When carbon diselenide (CSe₂) (space group Pbcn, no. 60) is calculated with r2SCAN, the directional harmonic mean hole mass ⟨1/mh*⟩⁻¹ is 0.965 mₑ.
When Pb₅GeO₈ (space group P1̄, no. 2) (+2% biaxial strain in the (001) plane, other dimensions held) is calculated with r²SCAN+rVV10 (remark: doubtful), the directional harmonic mean hole mass ⟨1/mh*⟩⁻¹ is 1.792 mₑ.
We ran r2SCAN on MgCd₂Zn₄Te₇ (space group R3m, no. 160) (+1.5% biaxial strain in the (0001) plane) and found that its directional harmonic mean hole mass ⟨1/mh*⟩⁻¹ is 0.305 mₑ, its E_strain is 3.446 meV per atom and its mean in-plane stress (negative in compression) is 1.220 GPa.
We ran HSE06 on BaMg₂Si₂O₇ (space group C2/c, no. 15) (-1% uniaxial strain along [100]) (remark: doubtful) and found that its directional harmonic mean hole mass ⟨1/mh*⟩⁻¹ is 5.157 mₑ.
We ran PBEsol on tetragonal calcium titanium trioxide (-2.25% uniaxial strain along [001], other dimensions held) and found that its directional harmonic mean hole mass ⟨1/mh*⟩⁻¹ is 1.981 mₑ, its E_strain is 7.865 meV per atom and its axial stress under uniaxial loading (tensile positive) is -9.973 GPa.
When C₂N₂Te₂ (space group P2₁2₁2₁, no. 19) (at 2 GPa) is calculated with r²SCAN+D3(BJ) (remark: doubtful: two programs disagree under rev-vdW-DF2), the directional harmonic mean hole mass ⟨1/mh*⟩⁻¹ is 2.372 mₑ.
When C₄H₆ (space group C2/m, no. 12) is calculated with SCC-DFTB+LJ (tight binding), the directional harmonic mean hole mass ⟨1/mh*⟩⁻¹ is 2.181 mₑ.
When C4H10N2O4 (space group P21/c) is calculated with LDA (remark: doubtful), the directional harmonic mean hole mass ⟨1/mh*⟩⁻¹ is 3.058 mₑ.
We ran rVV10 on C11H8BrN3O (space group P-1) (at 2 GPa) (remark: doubtful) and found that its directional harmonic mean hole mass ⟨1/mh*⟩⁻¹ is 1.942 mₑ.
We ran HSE06+D3 on C₄H₅I₃O₃ (space group P1̄, no. 2) (at 6 GPa) (remark: doubtful) and found that its directional harmonic mean hole mass ⟨1/mh*⟩⁻¹ is 0.866 mₑ.
When HgAt₂ (space group I4̄2d, no. 122) is calculated with r²SCAN+rVV10, the directional harmonic mean hole mass ⟨1/mh*⟩⁻¹ is 0.464 mₑ.
We ran PBEsol on Ba₂LaNbO₆ (space group C2/m, no. 12) (+3% shear strain between [010] and [100]) (remark: doubtful) and found that its directional harmonic mean hole mass ⟨1/mh*⟩⁻¹ is 2.016 mₑ.
We ran r²SCAN+D4+SOC on SiCl2F3I (space group Cmce) (at 1 GPa) and found that its directional harmonic mean hole mass ⟨1/mh*⟩⁻¹ is 1.253 mₑ.
When C7H4NiO2S7 (space group C2/c) (at 4 GPa) is calculated with TASK, the directional harmonic mean hole mass ⟨1/mh*⟩⁻¹ is 3.238 mₑ.
We ran r2SCAN on ordered W₀.₇₅Mo₀.₂₅O₃ (space group Cm, no. 8) (remark: doubtful) and found that its directional harmonic mean hole mass ⟨1/mh*⟩⁻¹ is 1.696 mₑ.
We ran optPBE-vdW on KCO₂H (space group Cmcm, no. 63) (-1% biaxial strain in the (100) plane) (remark: doubtful) and found that its directional harmonic mean hole mass ⟨1/mh*⟩⁻¹ is 3.335 mₑ.